Simulation summary

LuH2O2Cl in Pnma, no. 62, N_O center (site 2 of 2), 6.25% N doping by HSE06 => theoretical largest gap near EF 2.991 eV, theoretical E_LUMO − E_HOMO 2.938 eV, net magnetic moment of the simulation cell (spin only) 1 Bohr magnetons
MgYPt2 in Fm-3m, no. 225 by AM05 => near-Fermi-level density of states (DOS, window half-width ≈ 0.4 eV) 0.444 states/eV per atom
K3InBr4 in I4/mmm, no. 139 by HSE06 => Hill-averaged shear modulus GH 7.31 GPa, aggregate Young's modulus Y (VRH) 18.86 GPa, elastic stiffness constant C11 33.48 GPa, elastic stiffness constant C12 5.78 GPa, elastic stiffness constant C13 5.95 GPa, elastic stiffness constant C33 33.02 GPa
BaP2O4H4 in Ccce, neutral O vacancy, 44-atom cell by HSE06+D3(BJ) => theoretical largest gap near EF 4.806 eV, theoretical E_LUMO − E_HOMO 4.806 eV
Ca2PdAu in Fm-3m, no. 225 by BEEF-vdW (remark: doubtful: it includes the strain energy of another functional's geometry) => E_f -0.8 eV atom⁻¹
IrPtCuAl in F-43m, Fe substituting for Pt, 1 in 8 by PBEsol => substitutional energy 1.4 eV
InAl4P4Sb in R3m, no. 160, In_Al^0 center (site 4 of 4), 40-atom simulation cell, with respect to the elemental phases by r²SCAN => ΔEf 0.6 eV
In6NPSb4 in Pmm2, neutral In vacancy (next to 2 P and 2 Sb), 24-atom cell, from the pure elements by r²SCAN => ΔEf 3.3 eV